Computed values

Task: estimate the DFT-PBEsol result for TaNb5N6 (#25).
Answer: longest Ta bond length in the first coordination shell 2.210 Å

Q: What does DFT-PBE give for TaNBr (Cmmm) (at 8 GPa)?
A: The longest Ta bond length in the first coordination shell is 2.065 Å and the volume change is -5.356 %.

Q: What does DFT-PBE give for ZrTaC2 (#25) (+1% biaxial strain in the (010) plane)?
A: The longest Ta bond length in the first coordination shell is 2.296 Å and the ε_⊥ (normal to the (010) plane) is -0.525 %.

Task: estimate the r2SCAN+D3(BJ) result for TaWMo2S8 (#44).
Answer: longest Ta bond length in the first coordination shell 2.449 Å

Task: estimate the DFT-PBE result for TiTaSi4 (#22) (-0.8% uniaxial strain along [100]).
Answer: longest Ta bond length in the first coordination shell 2.831 Å and average strain perpendicular to the loading direction 0.126 %

Task: estimate the r2SCAN+D3(BJ) result for Ta2TiMoS8 (#25) (+1% biaxial strain in the (010) plane).
Answer: longest Ta bond length in the first coordination shell 2.486 Å and ε_⊥ (normal to the (010) plane) -0.388 %

Task: estimate the DFT-PBEsol result for ordered Ta0.25Nb0.75Co3 (#25) (-1.2% uniaxial strain along [010]).
Answer: longest Ta bond length in the first coordination shell 2.575 Å and average strain perpendicular to the loading direction 0.337 %

Q: What does PBE+D3(BJ) give for ordered TaW0.5Mo0.5Se4 (#25) (+3.6% biaxial strain in the (010) plane)?
A: The longest Ta bond length in the first coordination shell is 2.616 Å and the ε_⊥ (normal to the (010) plane) is -1.420 %.

Task: estimate the DFT (LDA) result for TaTi3Si4 (#47) (+1.2% biaxial strain in the (100) plane).
Answer: longest Ta bond length in the first coordination shell 2.887 Å and ε_⊥ (normal to the (100) plane) -1.133 %

Q: What does DFT-PBEsol give for LaScTa2O8 (Cm) (-0.75% uniaxial strain along [001])?
A: The longest Ta bond length in the first coordination shell is 2.150 Å and the average strain perpendicular to the loading direction is 0.151 %.

Task: estimate the DFT (r2SCAN) result for TiTaC2 (#59) (+1.6% uniaxial strain along [100]).
Answer: longest Ta bond length in the first coordination shell 2.240 Å and average strain perpendicular to the loading direction -0.311 %

Q: What does DFT-PBEsol give for ScTaGa2As2 (#22) (+1.5% biaxial strain in the (100) plane)?
A: The longest Ta bond length in the first coordination shell is 2.967 Å and the ε_⊥ (normal to the (100) plane) is -0.893 %.

Q: What does DFT-PBE give for TaVO5 (#12) (+1% biaxial strain in the (001) plane)?
A: The longest Ta bond length in the first coordination shell is 2.162 Å and the ε_⊥ (normal to the (001) plane) is -1.350 %.

Q: What does DFT-PBEsol give for Ta3CN2 (#44)?
A: The longest Ta bond length in the first coordination shell is 2.182 Å.

Q: What does DFT-PBE give for Ta2ZnSn (#47) (+1.6% biaxial strain in the (001) plane)?
A: The longest Ta bond length in the first coordination shell is 3.031 Å and the ε_⊥ (normal to the (001) plane) is -0.833 %.

Task: estimate the DFT-PBE result for Ta2O5 (Cmmm) (+4.5% uniaxial strain along [001]).
Answer: longest Ta bond length in the first coordination shell 2.219 Å and average strain perpendicular to the loading direction -0.265 %